Calculated properties

amorphous InGaZnO4 (cooled at 3 K/ps), O atom (bonded to 1 In, 1 Ga and 1 Zn; 3.24 Å from the defect) at interstitial H (charge +1; as a hydroxyl; nearest metals In at 2.3 Å, Zn at 2.4 Å, Zn at 2.4 Å, Ga at 2.7 Å and In at 2.8 Å) / HSE06 on r2SCAN geometries (remark: such values missed their lab check; a learned potential made the glass; includes a lasting rearrangement of the glass) / quadrupole coupling C_Q of ¹⁷O 5.86 MHz